- rhombohedral LiSbF6 (space group R-3): r²SCAN highest polar longitudinal optical phonon frequency 700 1/cm
- triclinic Y3AuO6 (space group P-1), holes: r2SCAN+SOC Seebeck coefficient S at T = 600 K and doping concentration 1e+18 cm⁻³ 744 uV/K, Seebeck coefficient S at T = 600 K and doping concentration 1e+19 cm⁻³ 545 uV/K, Seebeck coefficient S at T = 600 K and doping concentration 1e+20 cm⁻³ 349 uV/K, Seebeck coefficient S at T = 600 K and doping concentration 1e+21 cm⁻³ 164 uV/K
- rhombohedral RbHoSe2 (space group R-3m): r2SCAN+rVV10 mean Rb on-site force constant 38 N/m, mean Ho on-site force constant 119 N/m, mean Se on-site force constant 90 N/m
- coesite (SiO2) (space group C2/c), at 600 K: r²SCAN Λ_median of heat-carrying phonons 7.6 nm, median heat-carrier speed 3.6 km/s, median τ of heat-carrying phonons 2.4 ps
- orthorhombic KFe2S3 (space group Cmcm): r2SCAN and HSE06 highest polar longitudinal optical phonon frequency 418 1/cm
- NaSbF6 (space group Fm-3m): r²SCAN NN Sb–F separation 1.89 Å, NN Na–F separation 2.27 Å
- orthorhombic LaYS3 (space group Pnma), at 600 K: r2SCAN+rVV10 Λ_median of heat-carrying phonons 2.6 nm, median heat-carrier speed 2.0 km/s, median τ of heat-carrying phonons 1.5 ps
- zinc blende CdTe: r2SCAN+rVV10 root-mean-square displacement of Cd along one axis at 298 K 0.158 Å, root-mean-square displacement of Te along one axis at 298 K 0.136 Å